Ba$_2$FeTaO$_6$ (barium iron tantalum oxide) in P4/mmm, +0.8% isotropic strain within the (001) plane / PET-OMat-S (machine-learned potential) (remark: not the ground state) / strain energy E$_s$ 1.630 meV per atom / ⟨σ$_∥$⟩ (tension positive) 2.322 GPa
AlAg₂NaCl₆ in R3, +2.4% (101̄0) biaxial strain / r2SCAN / strain energy E$_s$ 2.868 meV per atom / ⟨σ$_∥$⟩ (tension positive) 0.963 GPa
SiH$_4$ in I$\bar{4}$3m, (111)-plane biaxial strain: -2.4%, cell clamped out of plane / r2SCAN+rVV10 / strain energy E$_s$ 1.240 meV per atom / ⟨σ$_∥$⟩ (tension positive) -0.409 GPa
Nb-Mo-W compound Nb$_{12}$MoW$_3$ in I4/mmm, -1% isotropic strain within the (001) plane / MACE-MPA-0 (machine-learned potential) / strain energy E$_s$ 4.198 meV per atom / ⟨σ$_∥$⟩ (tension positive) -3.892 GPa
LiO2Br in P42/ncm, -1.2% biaxial strain in the (001) plane / LDA (remark: doubtful: it relaxed to a cell whose proportions differ from the given one's by over 8%) / strain energy E$_s$ 0.891 meV per atom / ⟨σ$_∥$⟩ (tension positive) -1.028 GPa
ilmenite-type ZnSiO$_3$, +2% isotropic strain within the (10$\bar{1}$0) plane / PET-MAD-S 1.6 (machine-learned potential) / strain energy E$_s$ 7.671 meV per atom / ⟨σ$_∥$⟩ (tension positive) 6.253 GPa
Sc$_2$SeTe$_2$ in R3m, -2.4% isotropic strain within the (0001) plane / rev-vdW-DF2 / strain energy E$_s$ 9.745 meV per atom / ⟨σ$_∥$⟩ (tension positive) -2.167 GPa
IrAlO$_4$ (iridium aluminum oxide) in I4$_1$md, uniaxial strain ∥ [110]: +1% / MACE-MPA-0 (machine-learned potential) / strain energy E$_s$ 0.327 meV per atom / uniaxial stress (+ tensile, − compressive) 1.059 GPa
GeSnTe$_2$ in P4/mmm, [001]–[110] shear strain: +1.5% / PET-OMat-S (machine-learned potential) / strain energy E$_s$ 0.273 meV per atom / shearing stress 0.192 GPa
LaNiO$_3$ (lanthanum nickel oxide) in Imma, -1.5% isotropic strain within the (001) plane / PET-OMat-S (machine-learned potential) / strain energy E$_s$ 4.112 meV per atom / ⟨σ$_∥$⟩ (tension positive) -3.868 GPa
Rh-Co compound Rh$_5$Co in P4/mmm, uniaxial strain ∥ [001]: -2% / MACE-MPA-0 (machine-learned potential) / strain energy E$_s$ 4.467 meV per atom / uniaxial stress (+ tensile, − compressive) -5.138 GPa
Sc$_2$VAsO$_8$ in I$\bar{4}$, uniaxial strain ∥ [001]: +2% / r2SCAN / strain energy E$_s$ 2.115 meV per atom / uniaxial stress (+ tensile, − compressive) 3.495 GPa